tetragonal Rh-Ni compound RhNi3 (I4/mmm, no. 139)
functional: PBEsol+DMFT
largest long-lived d-shell local moment in the paramagnetic state: 0.252 μB
largest instantaneous d-shell magnetic moment: 1.233 μB
quasiparticle mass renormalisation: 1.776

Y3Pd2Ga (P4/mmm)
functional: PBEsol+DMFT
largest long-lived d-shell local moment in the paramagnetic state: 0.000 μB
largest instantaneous d-shell magnetic moment: 0.746 μB
quasiparticle mass renormalisation: 1.005

InMnTiS3 (Cmcm), neutral In-on-Ti antisite, 36-atom cell
functional: PBEsol+DMFT
remark: not the ground state
largest long-lived d-shell local moment in the paramagnetic state: 3.303 μB
largest instantaneous d-shell magnetic moment: 3.516 μB

arsenopyrite-type RhP2(100) slab, t_film = 5.3 Å
functional: PBEsol+DMFT
largest long-lived d-shell local moment in the paramagnetic state: 0.052 μB
largest instantaneous d-shell magnetic moment: 1.202 μB
quasiparticle mass renormalisation: 1.035

cubic V-Pt compound VPt3 (Pm-3m, no. 221), magnesium-for-platinum substitution (Mg_Pt), 8.33% Mg doping
functional: PBEsol+DMFT
largest long-lived d-shell local moment in the paramagnetic state: 1.495 μB
largest instantaneous d-shell magnetic moment: 2.289 μB

Pd3Se4 (C2/m)
functional: PBEsol+DMFT
largest long-lived d-shell local moment in the paramagnetic state: 0.039 μB
largest instantaneous d-shell magnetic moment: 0.935 μB
quasiparticle mass renormalisation: 1.058

Mg6CrS8 (Fm-3m), neutral O interstitial, 30-atom cell
functional: PBEsol+DMFT
largest long-lived d-shell local moment in the paramagnetic state: 3.108 μB
largest instantaneous d-shell magnetic moment: 3.337 μB

spinel Mg2VO4
functional: PBEsol+DMFT
largest long-lived d-shell local moment in the paramagnetic state: 0.971 μB
largest instantaneous d-shell magnetic moment: 1.524 μB

orthorhombic yttrium vanadium oxide YVO3(100) slab (Pnma, no. 62), t_film = 5.6 Å
functional: PBEsol+DMFT
largest long-lived d-shell local moment in the paramagnetic state: 1.905 μB
largest instantaneous d-shell magnetic moment: 2.137 μB

cubic cobalt platinum silicide CoPtSi(110) slab (F-43m, no. 216), t_film = 3.9 Å
functional: PBEsol+DMFT
largest long-lived d-shell local moment in the paramagnetic state: 1.106 μB
largest instantaneous d-shell magnetic moment: 1.602 μB
quasiparticle mass renormalisation: 5.227

La2Rh3Ge (P63/mmc), (10-10) surface, 4.9 Å film
functional: PBEsol+DMFT
largest long-lived d-shell local moment in the paramagnetic state: 0.156 μB
largest instantaneous d-shell magnetic moment: 1.215 μB
quasiparticle mass renormalisation: 1.145

D03 Fe3Si, rhenium-for-iron substitution (Re_Fe) (next to 8 Fe), 1 in every 24 substituted
functional: PBEsol+DMFT
largest long-lived d-shell local moment in the paramagnetic state: 2.364 μB
largest instantaneous d-shell magnetic moment: 2.623 μB

cubic potassium copper fluoride KCuF3 (Pm-3m, no. 221), iron-for-copper substitution (Fe_Cu), 1 in every 7 substituted
functional: PBEsol+DMFT
largest long-lived d-shell local moment in the paramagnetic state: 3.838 μB
largest instantaneous d-shell magnetic moment: 3.857 μB

hexagonal LiMnBO3 (P-6, no. 174), neutral oxygen vacancy defect (Vac_O) (site 1 of 3), supercell of 36 atoms
functional: PBEsol+DMFT
remark: not the ground state
largest long-lived d-shell local moment in the paramagnetic state: 4.851 μB
largest instantaneous d-shell magnetic moment: 4.866 μB

monoclinic Nb-Ir compound NbIr(001) slab (P21/m, no. 11), t_film = 14.6 Å
functional: PBEsol+DMFT
largest long-lived d-shell local moment in the paramagnetic state: 0.110 μB
largest instantaneous d-shell magnetic moment: 1.734 μB
quasiparticle mass renormalisation: 1.074

tetragonal silver manganese tin sulfide Ag2MnSnS4 (I-42m, no. 121), lead-for-tin substitution (Pb_Sn), 1 in every 4 substituted
functional: PBEsol+DMFT
largest long-lived d-shell local moment in the paramagnetic state: 4.404 μB
largest instantaneous d-shell magnetic moment: 4.458 μB

V5W3 (Cmmm)
functional: PBEsol+DMFT
largest long-lived d-shell local moment in the paramagnetic state: 0.294 μB
largest instantaneous d-shell magnetic moment: 1.882 μB
quasiparticle mass renormalisation: 1.240

Nb2Sn (I4/mmm), (001) surface, 4.5 Å film
functional: PBEsol+DMFT
largest long-lived d-shell local moment in the paramagnetic state: 0.253 μB
largest instantaneous d-shell magnetic moment: 1.796 μB
quasiparticle mass renormalisation: 1.219

monoclinic manganese iron aluminum boride MnFeAlB2 (C2/m, no. 12)
functional: PBEsol+DMFT
largest long-lived d-shell local moment in the paramagnetic state: 0.917 μB
largest instantaneous d-shell magnetic moment: 2.019 μB
quasiparticle mass renormalisation: 2.194

K2NiF4-type Sr2RuO4(100) slab, t_film = 3.8 Å
functional: PBEsol+DMFT
largest long-lived d-shell local moment in the paramagnetic state: 1.395 μB
largest instantaneous d-shell magnetic moment: 1.933 μB
quasiparticle mass renormalisation: 3.201

C54-TiSi2, rhodium-for-titanium substitution (Rh_Ti), 6.25% Rh doping
functional: PBEsol+DMFT
largest long-lived d-shell local moment in the paramagnetic state: 0.088 μB
largest instantaneous d-shell magnetic moment: 1.640 μB

tetragonal dysprosium cobalt germanide DyCo2Ge2(100) slab (I4/mmm, no. 139), t_film = 3.9 Å
functional: PBEsol+DMFT
largest long-lived d-shell local moment in the paramagnetic state: 0.311 μB
largest instantaneous d-shell magnetic moment: 1.431 μB
quasiparticle mass renormalisation: 1.423

rhombohedral As2Te3, palladium-for-tellurium substitution (Pd_Te) (3-fold site), 1 in every 21 substituted
functional: PBEsol+DMFT
largest long-lived d-shell local moment in the paramagnetic state: 0.003 μB
largest instantaneous d-shell magnetic moment: 0.703 μB

tetragonal V-Pt-Ni compound VPt14Ni (P4/mmm, no. 123), neutral platinum vacancy defect (Va_Pt) (site 4 of 5), supercell of 32 atoms
functional: PBEsol+DMFT
largest long-lived d-shell local moment in the paramagnetic state: 0.420 μB
largest instantaneous d-shell magnetic moment: 1.867 μB